Q: What does r2SCAN+rVV10 give for Ru2 cluster adsorbed on clean InP(110) (lowest-energy structure found, surface reactions included) (remark: this method missed its lab check; may include a change of the surface itself; an atom lies within the surface; it reacts with the surface, and a lower structure may well be missing)?
A: The energy per atom relative to the bulk metal is 1.48 eV and the binding energy per atom relative to free atoms (positive = bound) is 5.19 eV.

Task: estimate the r2SCAN molecular dynamics result for the recoil ejection of O from the surface of F/SiO$_{2}$(101) (α-cristobalite, F coverage 4.9 nm⁻²) (kick 25° from the outward normal at a random open azimuth to the O atom, which has 2 O-Si bonds to the surface and lies 1.42 Å below the highest atom, 1.63 nm² cell at 0 K, one trajectory after a recoil of 14.03 eV).
Answer: vertical rise Δz of O at 5.02 fs 0.57 Å, vertical rise Δz of O at 10.07 fs 1.07 Å, vertical rise Δz of O at 16.63 fs 1.56 Å, vertical rise Δz of O at 24.85 fs 2.05 Å, vertical rise Δz of O at 34.47 fs 2.54 Å and vertical rise Δz of O at 45.4 fs 3.03 Å

Task: estimate the RPBE//r2SCAN+rVV10 result for the reaction N-H* + SiMe3Cl → N-SiMe2Cl* + CH4 (first ligand exchange) on (0001) surface of β-Si$_{3}$N$_{4}$ covered by 6.0 NH$_{2}$ and 6.0 NH per nm² (1.50 nm² slab cell) (remark: r2SCAN+rVV10 missed its lab check on barriers; a higher saddle may lie on the way).
Answer: activation energy from the adsorbed state 2.85 eV, saddle-point energy relative to the separated reactants 3.02 eV, activation energy of the reverse reaction starting from the adsorbed products 3.29 eV and overall energy barrier including desorption (largest rise from any state to a later one) 3.02 eV

Q: What does rev-vdW-DF2//r2SCAN+rVV10 give for the reaction Zn* + F* + NH3(g) → Zn(NH2)* + HF(g) at a top Zn atom (originally bonded to 4 F and 1 O) on fluorinated wurtzite ZnO(10-10), with 11.9 F per nm² (1.34 nm² cell) (remark: not checked against measurements; the surface is metastable, as it has a lower form)?
A: The ΔE$_{uptake}$ of the ligand is -0.13 eV.

Q: What does rev-vdW-DF2 give for surface-bound SiCl$_{3}$I on PtSi (011) in the b < a < c axis setting, Si-terminated (remark: this method missed its lab check)?
A: The adsorption energy (negative values indicate binding) is -0.48 eV and the energy of formation from HCl(g), SiH$_{4}$(g), HI(g) and H$_{2}$(g) is -3.48 eV.

Task: estimate the r2SCAN + spin-orbit coupling + Boltzmann transport result for NiAs-type PtPb (remark: the same calculation in r2SCAN missed its lab check).
Answer: phonon-limited electrical resistivity along a at 673 K 36.8 micro-ohm cm, phonon-limited electrical resistivity along c at 673 K 79.4 micro-ohm cm and directionally averaged electron-phonon resistivity at 673 K 44.8 micro-ohm cm

Q: What does ωB97M-V//ωB97X-D3(BJ) give for the gas-phase dissociation TaF5(OH2)⁻ → TaF4(OH2)⁻ (as loosely held pieces) + F (remark: not checked against measurements)?
A: The dissociation energy D_0 is 5.23 eV.

Q: What does RPBE on rescaled r2SCAN geometries give for H trapped at a vacancy of Al in TiAl in P4/mmm (H next to 4 Ti, including the vacancy's formation, H taken from H2 gas, removed Al referred to the pure element) (remark: not checked against measurements; run without spin, though r2SCAN would give the crystal moments)?
A: The solution energy E$_{sol}$ excluding zero-point energy is 2.17 eV and the solution energy including r2SCAN zero-point energy is 2.21 eV.